DFT results

Within r²SCAN+rVV10, nickel diantimonide (NiSb₂) (space group Pnnm) is found to have an energy of formation of -0.21 eV per atom. Experimentally, NiSb2 (Pnnm) has a formation enthalpy of -74.1 kJ/mol (ε).

Within DFT (PBE), the potassium chromium fluoride KCr₂F₅ (space group P4/mmm) is found to have an energy of formation of -2.40 eV per atom.